{"compound": "reaction MoH2Cp2* + H* → MoHCp2* + H2* on Mo(111)", "method": "optB88-vdW//rev-vdW-DF2", "remark": "this method puts whole depositions too far uphill", "reaction energy (each species adsorbed separately) [eV]": -0.66}
{"compound": "the reaction cyclo[CH(CH2CH3)CH2CH2CH2CH2CH2]* → cyclo[C(CH2CH3)CH2CH2CH2CH2CH2]* + H* on Ru(10-11)", "method": "r²SCAN+rVV10//rev-vdW-DF2", "remark": "not checked against measurements", "reaction energy (each species adsorbed separately) [eV]": -0.12}
{"compound": "amorphous HfO2 surface bearing 6.7 OH groups per nm²", "system": "reaction [C4H9S]* + HfCp2Cl2 → Cl* + [C4H9S]Hf(C5H5)2Cl (HfCp2Cl2 = dichlorobis(cyclopentadienyl)hafnium) at a full inhibitor layer of butanethiol (bound by BuSH + OH* → C4H9S* + H2O; 3.3 per nm²), 1.19 nm² periodic slab model", "method": "r²SCAN+rVV10", "remark": "not checked against measurements; one patch of a glass that a learned potential made", "reaction energy (from the separated reactants to the adsorbed products) [eV]": -0.31}
{"compound": "bare Cu(111)", "system": "reaction AlEt3 → C6H14Al* + H* (by C-H scission; AlEt3 = triethylaluminium), 0.88 nm² cell", "method": "optB88-vdW//r²SCAN+rVV10", "remark": "not checked against measurements", "reaction energy (from the separated reactants to the adsorbed products, with the surface annealed) [eV]": -0.58}
{"compound": "surface reaction CH2CHC(O)CHCCC(ads) + O(ads) → CH2CC(O)CHCCC(ads) + OH(ads) on Ir(211)", "method": "optB88-vdW//rev-vdW-DF2", "remark": "not checked against measurements", "reaction energy (each species adsorbed separately) [eV]": 0.37}
{"compound": "methylated a-SiO2 slab modeling SiOCH, bearing 2.8 Si-CH3 groups and 1.4 OH groups per nm²", "system": "reaction Ru(tmm)(CO)3 → Ru(tmm)(CO)2* + CO (Ru(tmm)(CO)3 = tricarbonyl(trimethylenemethane)ruthenium) at a full inhibitor layer of octylphosphonic acid (bound by OctPO3H2 + OH* → PC8H18O3* + H2O; 0.7 per nm²), 1.45 nm² periodic slab model", "method": "ωB97M-V//r²SCAN+rVV10", "remark": "not checked against measurements; one patch of a glass that a learned potential made; the slab may have a lower form", "reaction energy (from the separated reactants to the separated products) [eV]": 0.83}
{"compound": "Si(001)-(2×1)-H surface", "system": "reaction SnCl4(g) + H* → SnCl3* + HCl(g) (exchange with a surface group; the two bonds swap partners) at a surface Si atom, 2.36 nm² simulation cell", "method": "ωB97M-V//r²SCAN+rVV10", "remark": "not checked against measurements; other bonds change too", "reaction energy (from the separated reactants to the separated products) [eV]": -0.39, "reaction energy (from the separated reactants to the adsorbed products, before desorption) [eV]": -0.66, "desorption energy of the gaseous product [eV]": 0.26}